{"compound": "LaCu₂As₂", "space_group": "P4/nmm", "method": "DFT-r2SCAN", "La 5d orbital occupancy per atom": 2.1, "La 4f orbital occupancy per atom": 0.2, "La 4f-band center vs. EF (occupied states) [eV]": -2.12, "Cu 3d orbital occupancy per atom": 9.7, "Cu 3d-band center vs. EF (occupied states) [eV]": -3.77, "As 4s orbital occupancy per atom": 1.6}
{"compound": "SrMgPdZn₂", "space_group": "Imm2", "method": "DFT-r2SCAN", "plasma frequency [eV]": 5.35, "vF,rms [×10⁵ m/s]": 7.34, "ρλ [×10⁻¹⁶ Ω m²]": 13.8, "minimum plasma frequency [eV]": 4.80, "highest plasma frequency ωp in any direction [eV]": 5.67, "product of resistivity and electron mean free path along the most favourable axis [×10⁻¹⁶ Ω m²]": 12.2}
{"compound": "Hf₄PtAg", "space_group": "P4/mmm", "method": "DFT-r2SCAN", "bulk modulus B [GPa]": 138}
{"compound": "LuPdSn", "space_group": "P6̄2m", "method": "DFT-r2SCAN", "remark": "metallic, and in good metals electrons carry most of the heat", "B/G": 3.79, "longitudinal sound velocity [km/s]": 3.65, "transverse elastic wave velocity vt [km/s]": 1.61, "mean sound velocity vm [km/s]": 1.82, "Debye temperature (ΘD) [K]": 197, "minimum lattice thermal conductivity κ_min [W m⁻¹ K⁻¹]": 0.51}